Calculated properties

We ran r2SCAN on a Fe dopant on a Cu site (Fe_Cu) in 2H-ScCuO2 (P6_3/mmc) (1 in every 8 substituted) and found that its M_tot per cell is 3 μ_B and its maximum site-projected spin moment is 2.800 μ_B.
We ran WC on a neutral vacant As site (Va_As) (site 3 of 5) in monoclinic Ga2Al3As5 (Cm) (calculated in a cell of 30 atoms) (remark: doubtful) and found that its M_tot per cell is 0.427 μ_B and its maximum site-projected spin moment is 0.045 μ_B.
When a Br dopant on a S site (Br_S) (next to 2 Cd and 2 Zn) in monoclinic Mg2CdZn3S6 (Cm) (1 in every 12 substituted) is calculated with r²SCAN+D3(BJ) (remark: doubtful: the moment doesn't fit the electron count, so bands are partly filled on this k-mesh), the M_tot per cell is 0.889 μ_B and the maximum site-projected spin moment is 0.091 μ_B.
When a Mn dopant on a Bi site (Mn_Bi) in rhombohedral bismuth iron oxide (R3c) (1 in every 6 substituted) is calculated with r2SCAN, the M_tot per cell is 4 μ_B and the maximum site-projected spin moment is 3.898 μ_B.
We ran PBEsol on a Gd dopant on an Ag site (Gd_Ag) in rhombohedral silver fulminate (AgNCO) (dopant: Gd, 8.33%) and found that its M_tot per cell is 7 μ_B and its maximum site-projected spin moment is 6.776 μ_B.
We ran LDA on an O dopant on a B site (O_B) (site 1 of 5) in monoclinic magnesium heptaboride (MgB7) (C2/m) (1 in every 56 substituted) (remark: doubtful) and found that its M_tot per cell is 0.001 μ_B and its maximum site-projected spin moment is 0.000 μ_B.
When a neutral vacant O site (Va_O) (site 3 of 5) in triclinic MgV4O10 (P-1) (calculated in a cell of 30 atoms) is calculated with r²SCAN+D3(BJ)-ATM, the M_tot per cell is 6 μ_B and the maximum site-projected spin moment is 1.465 μ_B.
We ran PBEsol on a Pt dopant on a Pd site (Pt_Pd) in cubic V6PdSb (Pm-3) (1 in every 4 substituted) (remark: doubtful) and found that its M_tot per cell is 1.754 μ_B.